First-principles data

When the band of the O-H stretch of OH bonded to Hf (the 3rd highest in wavenumber of 3 such; one mode per cell) at the reacting site after the step O-HfCl(OH)2* + H2O → O-Hf(OH)3* + HCl (earlier: HfCl4 binds at O-H and loses Cl as HCl, then H2O replaces the grafted group's Cl with OH, releasing HCl (twice)) on OH-terminated α-cristobalite SiO2(101) with 4.9 single Si-OH groups per nm² (1.6 nm² cell) is calculated with r²SCAN+rVV10 (remark: the product may have lower forms), the mean internuclear distance r of the bonds taking part in the stretch is 0.962 Å and the k∥ (Cartesian, interatomic, along the bond) is 49.6 eV/Å².
We ran DFT-PBEsol on the band of the antisymmetric Ge-H stretch of GeH3 bonded to Si (4 modes per cell) at the reacting site after the step Ge2H6(g) → GeH3* + GeH3* (at two neighbouring top atoms (bare Si and bare Si)) on otherwise hydrogen-terminated Si(111) surface (1.2 nm² cell) (remark: the product may have lower forms) and found that its mean internuclear distance r of the bonds taking part in the stretch is 1.537 Å.